Simulation summary

The oxygen–nitrogen complex (ON–NB) in hexagonal boron nitride (at the measured lattice, charge 0, spin 1/2, about Cs symmetry, nucleus: B with 3 N at 1.46 to 1.48 Å, 2.49 Å from the atom with the most spin, mean of 2 alike) was studied in r2SCAN on HSE06 geometries, where its ¹¹B quadrupolar coupling constant C_Q equals 3.43 MHz and its Voronoi spin population of the atom equals 0.040 electrons.